Simulation summary

According to PBEsol, Sb substituting for Bi (12-fold site) in Ba2GaBi5 (space group I4mm) (1 in 20) (remark: doubtful) has a near-Fermi-level density of states (DOS, window half-width ≈ 0.4 eV) of 0.467 states/eV per atom.

According to r²SCAN+D3(BJ), Sn at the S position in 2H-TaS2 (x_Sn = 6.25%) (remark: doubtful: the average over energy may be far from the value at the Fermi level itself, and can even change the other way) has a near-Fermi-level density of states (DOS, window half-width ≈ 0.4 eV) of 0.442 states/eV per atom.

At the TM level, a neutral Ta vacancy in MgTaRuCo (space group F-43m) (32-atom cell) shows a near-Fermi-level density of states (DOS, window half-width ≈ 0.4 eV) of 0.556 states/eV per atom.

At the SG4 level, a neutral O vacancy defect (site 2 of 2) in Rh2MoO6 (space group P42/mnm, no. 136) (36-atom supercell) shows a near-Fermi-level density of states (DOS, window half-width ≈ 0.4 eV) of 0.351 states/eV per atom.